First-principles data

compound	symmetry	theory	remark	result
Ag2CrCl6	P-1, No. 2	HSE06 with spin-orbit coupling where it matters	without spin-orbit coupling	conduction-band effective mass 2.98 m0
Y4CI5	C2/m, No. 12	optB86b-vdW	-	magnetic moment 0.0 μB per atom